DFT results

| Crystal | Space group | System | Method | Remark | Result |
|---|---|---|---|---|---|
| SnGeTe3 | - | substitutional aluminum impurity at the germanium site (Al(Ge)) in a sheet, substituted fraction x = 1/6 | SevenNet-l3i5 (machine-learned potential) | - | substitution energy -0.57 eV |
| AlTa4C3 | P63/mmc | substitutional gold impurity at the aluminum site (Au(Al)), 25% Au doping | DFT (r2SCAN) | - | density of states within about 0.4 eV of the Fermi level 0.311 states/eV per atom |
| GaKSb4 | Pnma | substitutional aluminum impurity at the gallium site (Al(Ga)), substituted fraction x = 1/8 | SOGGA | doubtful: it includes the strain energy of another functional's geometry | substitution energy 0.15 eV |
| ReCsF6(11-20) surface | R-3 | t_film = 12.1 Å | DFT (r2SCAN) | - | surface energy 0.01 J/m² |
| Pd2NiF8 | C2/m | (100) surface, 4.5 Å film | DFT (r2SCAN) | not the ground state | surface energy 0.85 J/m² |
| iron tetranitride (FeN4) | P-1 | (110)-oriented surface, t_film = 7.1 Å | DFT-LDA | doubtful: it includes the strain energy of another functional's geometry | surface energy 2.55 J/m² |
| ScY4Sb5(100) surface | I4/m | t_film = 4.8 Å | DFT (r2SCAN) | - | electron affinity 3.92 eV |
| Pd5Ni3 | P4/mmm | - | r²SCAN+rVV10 | - | density of states within about 0.4 eV of the Fermi level 1.046 states/eV per atom; spin polarisation near the Fermi level -70.81 %; largest spin moment on one atom 1.077 μB |
| Zr3La4O12 | R-3 | substitutional nitrogen impurity at the oxygen site (N(O)) (4-fold site), substituted fraction x = 1/24 | DFT (PBEsol) | - | net spin moment of the cell 1 μB; largest spin moment on one atom 0.627 μB |
| Cr12IrRh3 | Fm-3 | - | DFT (PBEsol) | - | density of states within about 0.4 eV of the Fermi level 1.401 states/eV per atom; energy of mixing from Cr3Ir and Cr3Rh in the Pm-3n structure -0.593 meV/atom |
| BiSn5Se6(010) surface | C2/m | t_film = 18.6 Å | DFT (r2SCAN) | - | surface energy 0.24 J/m² |
| GaMg2Ca3 | C2/m | substitutional aluminum impurity at the gallium site (Al(Ga)), substituted fraction x = 1/6 | DFT (PBEsol) | - | density of states within about 0.4 eV of the Fermi level 0.709 states/eV per atom |